DFT results

GGA-PBEsol predicts that Al5BN3P3 (Cm) has a mean density of states in a window of roughly ±0.4 eV centred on E_F of 0.072 states/eV per atom.

PBE+D3(BJ) predicts that ordered Ta0.25Nb0.75S2 (P2/m) (ε_biax = -1% in the (001) plane) has a mean density of states in a window of roughly ±0.4 eV centred on E_F of 0.462 states/eV per atom, a strain-induced change in total energy of 2.546 meV per atom and a mean in-plane normal stress in the tension-positive convention of -2.020 GPa.

r²SCAN predicts that Cs2LaTa2O8 (P4/mmm) (remark: doubtful: the average over energy may be far from the value at the Fermi level itself, and can even change the other way) has a mean density of states in a window of roughly ±0.4 eV centred on E_F of 0.380 states/eV per atom.

PBE+U gives MoCr3O8 (P2/m) a mean density of states in a window of roughly ±0.4 eV centred on E_F of 0.222 states/eV per atom, a DOS spin polarization near E_F of 73.32 % and a maximum spin magnetic moment on a single atom of 2.692 Bohr magnetons.